{"compound": "Sr3Al2HfO9", "space_group": "P-3m1", "method": "r2SCAN meta-GGA", "g(EF) [per eV per atom]": 0.33}
{"compound": "Ca2NiPt4Si3", "space_group": "P-4m2", "method": "r2SCAN meta-GGA", "g(EF) [per eV per atom]": 0.68}
{"compound": "GdIrGe", "space_group": "Pnma", "method": "r2SCAN meta-GGA", "g(EF) [per eV per atom]": 0.39}
{"compound": "Sc5Ir2In4", "space_group": "Pbam", "method": "r2SCAN meta-GGA", "g(EF) [per eV per atom]": 0.44}
{"compound": "BaAuIn2", "space_group": "Cmcm", "method": "r2SCAN meta-GGA", "g(EF) [per eV per atom]": 0.46}
{"compound": "GdCu2Si2", "space_group": "I4/mmm", "method": "r2SCAN meta-GGA", "g(EF) [per eV per atom]": 0.24}
{"compound": "MgGaSi", "space_group": "Pnma", "method": "r2SCAN meta-GGA", "g(EF) [per eV per atom]": 0.26}
{"compound": "Ba2GeBi5", "space_group": "I4mm", "method": "r2SCAN+rVV10", "g(EF) [per eV per atom]": 0.65}